{"compound": "InAl3Ga2As6", "space_group": "P3m1", "method": "hybrid DFT (HSE06)", "remark": "doubtful: it includes the strain energy of another functional's geometry", "formation energy referenced to the P3m1 phases of InGa₅As₆ and InAl₅As₆ [meV atom⁻¹]": 0.399}